Sc-doped monoclinic ZrO2 (P21/c) with Sc on 6.25% of cation sites and charge-compensating vacancies on 1.56% of O sites, stress-free, Zr30Sc2O63 SQS supercell, one configuration; r2SCAN (remark: not checked against measurements); E − E_Pca2_1: -50.8 meV per formula unit